First-principles data

According to HSE06, erbium cobalt gallium sulfide (Er3CoGaS7) [P63] (remark: 4f levels left out) has a calculated Eg of 1.81 eV.

At the r2SCAN level, Ti5VPd4 [P4/mmm] shows an optical dielectric constant (real part, 633 nm) of -5.4 and an ε″(633 nm) of 16.

According to r2SCAN, La15Rh5Cd2 [R3m] has a minimum La–Rh interatomic distance of 2.81 Å, a shortest Cd–Cd distance of 3.17 Å and a minimum La–Cd interatomic distance of 3.46 Å.

At the r2SCAN level, Sr2CaRh2 [Immm] shows an atomic volume of 26.7 A^3/atom.